Computed values

## silver bichromate in #12, vanadium-for-Cr substitution, 1 in every 6 substituted
mBEEF results
remark: doubtful: the moment doesn't fit the electron count, so bands are partly filled on this k-mesh
total magnetic moment per cell: 0.597 μ_B
maximum local spin moment: 0.148 μ_B

## In₂Co(1 0 0) surface in #70, 7.7 Å thin film
DFT-r2SCAN results
surface energy γ: 0.68 J m-2

## Y2VIr3 in R-3m, Mo substituting for V, 1 in 4
DFT-HSE06 results
DOS within ~0.4 eV of EF: 0.429 states/eV per atom

## CuBaP₂O₇ in #2, K-for-Ba substitution (KBa), 1 in every 4 substituted
r2SCAN+D4 results
total magnetic moment per cell: 3 μ_B
maximum local spin moment: 0.620 μ_B

## D022 Ni₃Mo, neutral Mo vacancy (VMo), Mo-rich case, periodic cell with 36 atoms
r2SCAN+rVV10 results
E_form: 1.70 eV

## Bi₂BaB₂O₇ in #155
DFT-PBEsol results
relative permittivity εr (electronic contribution, averaged over directions): 4.463
zero-frequency electronic refractive index (directional average): 2.113
birefringence Δn (ne − no): -0.300

## HfNH in F-43m, (110) surface, 7.0 Å film
DFT-PBEsol results
surface energy γ: 1.58 J m-2

## CoTiGe in #186
PET-OMat-S (machine-learned potential) results
average volume per atom: 14.1 Å³/atom